Computed values

Crystal & Method & Remark & Hf-N separation at the saddle point for the dissociating bond [Å] & abs(ν$_{imag}$) at the TS, rigid slab [cm-1] & net Bader charge of the adsorbate at the transition state [e] & Zero-point energy correction to the forward activation energy [eV] \\
\hline
the reaction Hf(HN(CH3)2)(N(CH3)2)(NH)* → Hf(N(CH3)2)(NH)* + HN(CH3)2* on Hf/N-terminated HfN(100) & rev-vdW-DF2 & the program warned about an electronic state & 3.48 & 65 & -0.58 & -0.05 \\